First-principles data

When SiH(NMe2)3 adsorbed on dried amorphous SiO2, with strained, exposed Si and 1.4 free OH per nm² (coverage 0.69 per nm², intact) is calculated with r2SCAN+rVV10 (remark: one small patch, and a learned potential made the glass; the surface is metastable, as it has a lower form; at best metastable, as a reacted form is lower in r2SCAN+rVV10), the E_def,surf is 1.28 eV, the adsorbate distortion energy is 0.62 eV, the adsorbate-surface interaction energy relative to the deformed fragments is -3.63 eV and the nonlocal dispersion contribution to the adsorption energy is -0.63 eV.